CdTe (P63/mmc) by r²SCAN => formation energy -0.38 eV/atom; vs observed: CdTe (F-43m): formation enthalpy -92 kJ/mol (298 K)
Ca2BiNbO6 (Amm2) by r²SCAN+rVV10 => formation energy -2.58 eV/atom
Zr2TiN3 (P21/m) by PBEsol => formation energy -1.93 eV/atom
Zr2V3N5 (R-3m) by PET-OMat-S (machine-learned potential) => formation energy -1.27 eV/atom
L12 LaTl3 (Pm-3m) by SCAN (remark: doubtful: it includes the strain energy of another functional's geometry) => formation energy -0.49 eV/atom; vs observed: formation enthalpy -181 kJ/mol (AuCu3 type, 298 K, calorimetry)
NbTiN2 (P3m1) by PBEsol => formation energy -1.15 eV/atom
RuNiGeSi (P4mm) by SevenNet-0 (machine-learned potential) => formation energy -0.31 eV/atom
SiO2 (Ima2) by MACE-MPA-0 (machine-learned potential) => formation energy -2.98 eV/atom; vs observed: SiO2 (phase not stated): formation enthalpy -911 kJ/mol (298 K, crystalline)
PtAuNi2Si4 (Pm) by revPBE => formation energy -0.27 eV/atom
NaLaHf2O6 (I-42m) by LDA (remark: doubtful: it includes the strain energy of another functional's geometry) => formation energy -3.64 eV/atom
HgTi3 (Pm-3m) by LDA => formation energy -0.15 eV/atom
GaAlNP (P3m1) by PET-OMat-S (machine-learned potential) => formation energy -0.38 eV/atom